First-principles data

antiperovskite Sc3InN (Pm-3m), -1% uniaxial strain along [111] by HSE06 hybrid DFT => lowest zone-center optical phonon frequency (negative if imaginary) 155.7 1/cm
HfNbTa2C4 (P2/m) by PET-OMat-S (machine-learned potential) => lowest zone-center optical phonon frequency (negative if imaginary) 94.43 1/cm
K2HgSnSe4 (I-42m), (001) biaxial strain, ε = -3% by r2SCAN meta-GGA => lowest zone-center optical phonon frequency (negative if imaginary) 37.98 1/cm
Ga4B3As7 (R3m) by PET-OMAD-S (machine-learned potential) => lowest zone-center optical phonon frequency (negative if imaginary) 38.17 1/cm, directionally averaged lattice thermal conductivity κL at room temperature 24.53 W/m-K, in-plane (⊥ c) lattice thermal conductivity at room temperature 28.34 W/m-K, lattice thermal conductivity κL along c at room temperature 16.90 W/m-K, isotropic average of the lattice thermal conductivity tensor at room temperature in the absence of isotopic disorder 25.12 W/m-K
In2TeS (Pmn21), uniaxially strained by +2% along [001] by DFT (PBEsol) (remark: doubtful: it relaxed to a cell whose proportions differ from the given one's by over 8%) => lowest zone-center optical phonon frequency (negative if imaginary) 33.16 1/cm, mean electronic dielectric constant ε∞ 15.87, n∞ (orientational average) 3.984
CSi9 (I-4) by PET-OMAD-S (machine-learned potential) => lowest zone-center optical phonon frequency (negative if imaginary) 171.7 1/cm, directionally averaged lattice thermal conductivity κL at room temperature 58.03 W/m-K, in-plane (⊥ c) lattice thermal conductivity at room temperature 58.56 W/m-K, lattice thermal conductivity κL along c at room temperature 56.97 W/m-K, isotropic average of the lattice thermal conductivity tensor at room temperature in the absence of isotopic disorder 59.82 W/m-K
Mg2Zn3O5 (I-4m2) by DFT (PBEsol) (remark: doubtful: two programs disagree under PBEsol) => lowest zone-center optical phonon frequency (negative if imaginary) 75.69 1/cm
Hf2NbC3 (P-3m1), uniaxially strained by +0.8% along [0001] by MACE-MPA-0 (machine-learned potential) => lowest zone-center optical phonon frequency (negative if imaginary) 114.8 1/cm
MgHg2ZnS4 (R3m) by HISS => lowest zone-center optical phonon frequency (negative if imaginary) 25.72 1/cm
BaFCl (P-6m2) by DFT (PBEsol) => lowest zone-center optical phonon frequency (negative if imaginary) 94.66 1/cm, directionally averaged lattice thermal conductivity κL at room temperature 1.536 W/m-K, lattice thermal conductivity κL along c at room temperature 1.258 W/m-K, isotropic average of the lattice thermal conductivity tensor at room temperature in the absence of isotopic disorder 1.538 W/m-K
SrCuSeF (P4/nmm), -2% uniaxial strain along [110] by HISS => lowest zone-center optical phonon frequency (negative if imaginary) 65.48 1/cm
CaHf2Pt2 (I4/mmm) by HSEsol => lowest zone-center optical phonon frequency (negative if imaginary) 111.5 1/cm
Pd2Ni4ZnCd5 (I4/mmm), under 3 GPa by r2SCAN meta-GGA => lowest zone-center optical phonon frequency (negative if imaginary) 77.14 1/cm
Cs5AuO2S (P4/mmm) by HSE06 hybrid DFT => lowest zone-center optical phonon frequency (negative if imaginary) 21.78 1/cm
Cs2TeO4 (I-42m), lattice parameters set to Rb2TeO4 values by DFT-LDA => lowest zone-center optical phonon frequency (negative if imaginary) -68.58 1/cm, mean electronic dielectric constant ε∞ 2.472, n∞ (orientational average) 1.572, birefringence n∥ − n⊥ relative to the optic axis -0.022
Ba4N2HI (R-3m), +2.25% axial strain along [0001] at fixed cross-section by DFT (PBEsol) => lowest zone-center optical phonon frequency (negative if imaginary) 19.49 1/cm
α-N (Pa-3), at 4.5 GPa by HSE06+D3 (remark: doubtful: two programs disagree under rVV10) => lowest zone-center optical phonon frequency (negative if imaginary) 20.54 1/cm
SrSn2N2 (R-3m) by vdW-DF2 => lowest zone-center optical phonon frequency (negative if imaginary) 52.72 1/cm
Zr8Pt2AgAu (I4/mmm), (100) biaxial strain, ε = -2.4% by r2SCAN meta-GGA => lowest zone-center optical phonon frequency (negative if imaginary) 28.06 1/cm
NaGdSe2 (R-3m) by PBEsol0 => lowest zone-center optical phonon frequency (negative if imaginary) 111.1 1/cm
SrPtO3 (Imma), (100) biaxial strain, ε = +2% by HSE06 hybrid DFT => lowest zone-center optical phonon frequency (negative if imaginary) 115.9 1/cm
Au2Br3Cl (Pm), under 2 GPa by rVV10 => lowest zone-center optical phonon frequency (negative if imaginary) 24.75 1/cm
PtTi2S3Se3 (P3m1) by r²SCAN+rVV10 => lowest zone-center optical phonon frequency (negative if imaginary) 23.95 1/cm
K2NaLiSSe (Pmm2), (100) biaxial strain, ε = -1% by DFT (PBEsol) => lowest zone-center optical phonon frequency (negative if imaginary) 79.30 1/cm, mean electronic dielectric constant ε∞ 3.835, n∞ (orientational average) 1.958